formula, system, functional, remark, result
"near-interfacial V_O defect with one N atom added, a-Al2O3 on a-InGaZnO4", 0.4 Å into the a-Al2O3 from interface 2, DFT-HSE06, one site in one model; this method missed its lab check, "isotropic HFCC (14N) of the atom with the largest spin population, charge state +2 26.9 MHz"
N on O's site in amorphous InGaZnO4 of low density (5.24 g/cm³), "at an O site originally bonded to Ga at 1.91 Å, Zn at 1.95 Å, In at 2.17 Å", HISS, "a learned potential made the glass; not checked against measurements, and a related check on crystals missed; a single hole may be bound too weakly; one site in one model", correlation energy U 1.03 eV
"surface-bound MoOBr on (001)-oriented, Mo/N-terminated beta-phase Mo2N", -, rev-vdW-DF2, this method missed its lab check, "adsorption energy, with more negative values meaning stronger binding -6.01 eV; formation energy referenced to solid Mo and gas-phase HBr, H2O and H2 -2.62 eV"
amorphous In-Ga-Zn-O (In:Ga:Zn = 2:2:1), "In atom (neighbours O at 2.02, 2.07, 2.09, 2.23 and 2.37 Å; nearest metal Ga at 3.28 Å; 2.66 Å from the defect) at interstitial H (charge +1; as a hydroxyl; nearest metals Ga at 2.4 Å, In at 2.6 Å, In at 2.7 Å, In at 3.0 Å and Ga at 3.3 Å)", HSE06 on r2SCAN geometries, "such values missed their lab check, which had only other elements; a learned potential made the glass; includes a lasting rearrangement of the glass", ¹¹⁵In quadrupolar coupling constant C_Q -324 MHz; electric field gradient asymmetry parameter 0.87
[BaF(OH)(H2O)7] (solvent: water), "distorted tricapped trigonal prismatic, singlet", ωB97M-V/SMD//B3LYP-D4 with no outer waters, -, highest occupied MO energy -9.826 eV; LUMO level (possibly a diffuse orbital) 0.335 eV; continuum solvation energy -252.8 kJ/mol; dipole moment 19.37 D
layered hexagonal (held flat) AlN with Zn on 16.7% of the cation sites and Si on 16.7% of the cation sites, "stress-free, one quasi-random Al32Zn8Si8N48 cell", DFT (LDA), not checked against measurements, energy relative to the wurtzite phase 293.4 meV per formula unit
neutral Ru atom interacting with a neutral In atom in vacuum, "lowest state found, referenced to the free atoms", scalar-relativistic LDA, not checked against measurements, E_int at R = 1.4 Å 39.59 eV; E_int at R = 1.5 Å 24.83 eV; E_int at R = 1.6 Å 15.09 eV; E_int at R = 1.8 Å 4.098 eV; E_int at R = 2 Å -0.639 eV; E_int at R = 2.2 Å -2.436 eV
clean Si(001)-(2×1) with a subsurface Ga atom under the reaction site, "reaction SiH4(g) → SiH3* + H* (dissociative adsorption) at the two atoms of one dimer (bare Si and bare Si), 2.36 nm² simulation cell", RPBE//r2SCAN+rVV10, r2SCAN+rVV10 missed its lab check on barriers, activation barrier from the adsorbed state 0.35 eV; ΔE‡ measured from the infinitely separated reactants 0.37 eV; activation energy of the reverse reaction 2.02 eV